Computed values

At the PET-OMat-S (machine-learned potential) level, Nb2Ir2In(1 0 0) surface in P4/mbm, #127 (d_slab = 3.8 Å) shows a surface energy of 1.78 J/m².
At the hybrid DFT (HSE06) level, La6GeTe3S2 in C2/m shows a density of states within about 0.4 eV of the Fermi level of 0.364 states/eV per atom.
According to DFT (PBEsol), In4AlP3As2 in I-4m2, #119 (remark: doubtful: it relaxed to a cell whose proportions differ from the given one's by over 8%) has a volume of 25.4 Å³ per atom.
At the HISS level, the V_Pt (q = 0) defect in PtPd4Cu3 in Pmma, #51 (32-atom supercell) shows a density of states within about 0.4 eV of the Fermi level of 0.389 states/eV per atom.
According to rMS-RPBEl, a film, in (001) orientation, of BaSnBi2 (approximately 9 Å thick, indexed in the unit cell of the ordered structure) has a calculated band gap of 0.00 eV.
According to vdW-DF2, the (311) surface of Cu2O in Pn-3m (7.6 Å film) (remark: doubtful: it includes the strain energy of another functional's geometry) has a surface energy of 1.24 J/m².
At the hybrid DFT (HSE06) level, the (101) surface of CsSrBi in P4/nmm (9.6 Å film) shows an ionization potential of 2.89 eV.
According to PET-OMat-S (machine-learned potential), TiNiZnIn in F-43m, #216 has a formation energy of -0.19 eV per atom.
According to rSCAN, ordered Mo0.5W0.5Pt2 in Pmmn, #59 has a density of states within about 0.4 eV of the Fermi level of 0.540 states/eV per atom.
At the optPBE-vdW level, the Ga_Sn defect in Ti3Sn in Pm-3m, #221 (1/8 substitution) shows a substitution energy of -0.15 eV.
At the hybrid DFT (HSE06) level, Ti2Nb5Mo(1 0 0) surface in I4/mmm, #139 (d_slab = 4.6 Å) shows a calculated band gap of 0.00 eV.
According to DFT (PBEsol), the O_F defect in LiF2H in R-3m, #166 (1/16 substitution) (remark: doubtful: two programs disagree under PBEsol) has a largest spin moment on one atom of 0.370 μB.
According to rVV10, the P_C defect (site 1 of 4) in ordered Hf0.875Ti0.125C in P4/mmm, #123 (1/16 substitution) has a density of states within about 0.4 eV of the Fermi level of 0.161 states/eV per atom.
At the HSE12s level, MgZn2O3(10-10) surface in P-3m1, #164 (d_slab = 7.8 Å) shows an ionization potential of 7.04 eV.
According to DFT (PBEsol), the Cu_Mn defect in UMnO4 in Imma, #74 (1/4 substitution) has a calculated gap between filled and empty levels of 0.000 eV.
At the hybrid DFT (HSE06) level, Na2BaSiSe4(1 0 0) surface in I-42m, #121 (d_slab = 3.7 Å) shows a mean distance to the nearest neighbour of 2.532 Å, a distance between the film's outermost nuclei of 2.587 Å and a shortest distance between two atoms of 2.300 Å.
According to hybrid DFT (HSE06), FeCo5Al6(0 1 0) surface in Cmmm, #65 (d_slab = 6.0 Å) has a calculated band gap of 0.00 eV.
According to hybrid DFT (HSE06), ordered Mg0.5Zn0.5O(1 0 0) surface in Pmma, #51 (d_slab = 6.4 Å) has an ionization potential of 6.02 eV.
At the DFT (PBEsol) level, Fe substituting for Rh in TiRhCo2 in P4/mmm (1 in 8) shows a substitution energy of 0.68 eV.
According to vdW-DF2, the In_Al defect (2-fold site) in FeAl5 in I4/mcm, #140 (1/40 substitution) (remark: doubtful: it includes the strain energy of another functional's geometry) has a substitution energy of 1.61 eV.
At the DFT (r2SCAN) level, Ti4Al3(0001) surface in P6_3/m, #176 (d_slab = 6.7 Å) shows a mean distance to the nearest neighbour of 2.739 Å, a distance between the film's outermost nuclei of 4.595 Å and a shortest distance between two atoms of 2.666 Å.
At the optB88-vdW level, Co substituting for Rh in Ca2LaRh in Cmcm (1 in 6) shows a density of states within about 0.4 eV of the Fermi level of 0.784 states/eV per atom.
At the DFT (r2SCAN) level, the Pd_Rh defect in Ca2Rh3P in R-3m, #166 (1/12 substitution) shows a substitution energy of -0.17 eV.
According to DFT (r2SCAN), AgTeCl5F in I4mm, #107 has a volume of 30.1 Å³ per atom.